Mn2LiNaO4 [Pmm2] by rSCAN → magnetic moment 1.0 μB per atom
Mn2YBaO5 [P4/mmm], +2.4% axial strain in the [001] direction by DFT-PBEsol (remark: not the ground state) → mean transverse strain -0.302 %